Simulation summary

Ta3MoCo2 intermetallic [Fmm2, #42] / DFT-PBEsol / calculated band gap 0.0 eV
K2TiF6 [P-3m1], (10-10) surface, 19.8 Å film / DFT-PBE (remark: doubtful: it includes the strain energy of another functional's geometry) / surface energy 0.2 J/m2
MnBi intermetallic [P63/mmc, #194], (10-10) face, 14.6 Å thick / DFT-PBEsol / net moment 1.7 μB/atom
P-AuBr, 2D slab, 3L / PBE+D3(BJ) / electron affinity 3.7 eV
GaAlO3 (gallium aluminum oxide) [Cm, #8], N_O (next to 3 Ga), dopant: N, 16.7% / mBJ / net spin moment of the cell 1 μB / largest spin moment on one atom 0.600 μB
Sn4SiC4Ge [I-4] / PET-OMat-S+D3(BJ) (machine-learned potential) / elastic constant C44 99.22 GPa / highest zone-centre vibration of the computed cell 678.8 cm⁻¹ / energy of mixing from Si5C4Ge and Sn5C4Ge in the I-4 structure 17.85 meV/atom
CsRbTeBr6 [F-43m, #216], neutral V_Te, 36-atom supercell / DFT-PBE / mean outward shift of the defect site's first shell of neighbours -0.357 Å / largest shift of a host atom 3.164 Å
Cs2MgTiBr6 (cesium magnesium titanium bromide) [P-3m1, #164] / PET-OMat-S (machine-learned potential) / volume 35 Å³/atom
PtZrSnSe6 (platinum zirconium tin selenide), Bi_Sn in a sheet, site fraction 1/4 / RPBE / work function 5.6 eV
Ag, (111) face, 9.6 Å thick / SCC-DFTB (tight binding) / density of states within about 0.2 eV of the Fermi level 0.360 states/eV per atom
FePdNi intermetallic [Imm2, #44], (010) face, 8.8 Å thick / WC / density of states within about 0.2 eV of the Fermi level 1.055 states/eV per atom / spin polarisation near the Fermi level -66.64 % / largest spin moment on one atom 3.027 μB
SrSbSe2F [P4/nmm] / HSE06@PBE (remark: doubtful: the gap is so narrow that the bands may be crossed or inverted) / calculated smallest direct gap 0.086 eV
Hf5ZrN6 (hafnium zirconium nitride) [P2/m, #10], neutral V_Hf (site 3 of 3), 24-atom supercell, elemental reference states / PET-MAD-S 1.6 (machine-learned potential) / defect formation energy 1.8 eV
CoAl6, (100) film, about 9 Å thick ({310} on the underlying cubic axes), with Ru for the outermost Al / DFT-PBE / work function 4.6 eV
HgZnS2 (mercury zinc sulfide) [P3m1, #156], In_Hg (site 2 of 3), site fraction 1/9 / DFT (LDA) (remark: doubtful: it includes the strain energy of another functional's geometry) / substitution energy 0.0 eV
HfGeO4 [Cmmm, #65], (100) face, 9.9 Å thick / DFT-PBE / mean distance to the nearest neighbour 1.922 Å / distance between the film's outermost nuclei 9.200 Å / shortest distance between two atoms 1.816 Å